Calculations on trigonal KSnP (P3m1, no. 156) with PBEsol yield a hole conductivity effective mass (directional harmonic mean) of 0.413 m0, a Hill shear modulus of 17.71 GPa, a Hill-averaged Young's modulus of 44.60 GPa, a c11 of 70.53 GPa and a c12 of 18.79 GPa. With LDA, we obtain for Cd5OS4 (I-4m2) a hole conductivity effective mass (directional harmonic mean) of 0.225 m0, a Hill shear modulus of 16.88 GPa, a Hill-averaged Young's modulus of 47.16 GPa, a c11 of 113.0 GPa and a c12 of 58.92 GPa. With PBEsol, we obtain for trigonal Sc₃InAl₂N₆ (P3̄m1, no. 164) a hole conductivity effective mass (directional harmonic mean) of 0.627 m0, a Hill shear modulus of 132.9 GPa, a Hill-averaged Young's modulus of 331.7 GPa, a c11 of 424.8 GPa and a c12 of 134.4 GPa. Calculations on tetragonal HfSnSi₂O₈ (I4̄m2, no. 119) with mBJ yield a hole conductivity effective mass (directional harmonic mean) of 2.829 m0. With mBEEF, we obtain for trigonal TlScCdF₆ (P312, no. 149) (remark: doubtful) a hole conductivity effective mass (directional harmonic mean) of 1.852 m0. With mBJ, we obtain for K2RbSc3Se6 (Cm) a hole conductivity effective mass (directional harmonic mean) of 0.599 m0. Calculations on monoclinic Si₂Te₃S (C2, no. 5) with TASK yield a hole conductivity effective mass (directional harmonic mean) of 0.880 m0. Calculations on monoclinic SnSiO₄ (P2/c, no. 13) with rVV10 (remark: doubtful) yield a hole conductivity effective mass (directional harmonic mean) of 2.029 m0. Calculations on orthorhombic Mg₂Zn₂STeSe₂ (Pmm2, no. 25) with PBEsol (remark: doubtful) yield a hole conductivity effective mass (directional harmonic mean) of 0.497 m0. Calculations on rhombohedral La₂GeTiO₆ (R3̄, no. 148) with MS0 (remark: doubtful) yield a hole conductivity effective mass (directional harmonic mean) of 0.566 m0. With LDA, we obtain for orthorhombic YBiO₂Se (Cmcm, no. 63) a hole conductivity effective mass (directional harmonic mean) of 0.584 m0 and a highest Γ-point phonon frequency of the simulation cell of 571.5 cm-1. Calculations on LuSc3N4 (P-6m2) with PBEsol (remark: doubtful: the gap is so narrow that the bands may be inverted) yield a hole conductivity effective mass (directional harmonic mean) of 0.334 m0. With r2SCAN+rVV10, we obtain for Pb3S2Se (Cmcm) a hole conductivity effective mass (directional harmonic mean) of 0.135 m0. Calculations on tetragonal GaAl₄As₅ (I4̄m2, no. 119) with LDA yield a hole conductivity effective mass (directional harmonic mean) of 0.209 m0. Calculations on rhombohedral AuSbF₆ (R3̄, no. 148) with HISS (remark: doubtful) yield a hole conductivity effective mass (directional harmonic mean) of 3.586 m0. With LDA, we obtain for TlNaS (P4/nmm) (remark: doubtful) a hole conductivity effective mass (directional harmonic mean) of 0.640 m0. With PBEsol, we obtain for monoclinic HfPtSn₂S₈ (C2/m, no. 12) (remark: doubtful) a hole conductivity effective mass (directional harmonic mean) of 0.924 m0. With HLE17, we obtain for trigonal BGa₂As₂Sb (P3m1, no. 156) a hole conductivity effective mass (directional harmonic mean) of 0.126 m0. Calculations on rhombohedral CsScTe₂ (R3̄m, no. 166) with mTASK yield a hole conductivity effective mass (directional harmonic mean) of 0.380 m0. With r2SCAN+D3(BJ), we obtain for monoclinic V₄I₃Br₅ (Cm, no. 8) (remark: not the ground state; doubtful) a hole conductivity effective mass (directional harmonic mean) of 3.931 m0. Calculations on cubic HgInI (F4̄3m, no. 216) with PBEsol yield a hole conductivity effective mass (directional harmonic mean) of 0.204 m0, a c11 of 24.50 GPa, a c12 of 14.15 GPa and a c44 of -1.45 GPa. With LMBJ, we obtain for tetragonal Rb₂K₂Na₄Se₃S (I4mm, no. 107) (remark: doubtful) a hole conductivity effective mass (directional harmonic mean) of 2.012 m0. With r²SCAN, we obtain for Cs4BeBi2 (R-3m) a hole conductivity effective mass (directional harmonic mean) of 1.360 m0. With PBEsol, we obtain for monoclinic MgZn₃Hg₂S₅Se (Cm, no. 8) a hole conductivity effective mass (directional harmonic mean) of 0.258 m0, a Hill shear modulus of 22.15 GPa, a Hill-averaged Young's modulus of 59.67 GPa, a highest Γ-point phonon frequency of the simulation cell of 350.8 cm-1, an alloy formation enthalpy from the Cm parent compounds MgZn₅S₅Se and MgHg₅S₅Se of 11.26 meV per atom and a Hill-averaged Poisson ratio of 0.347.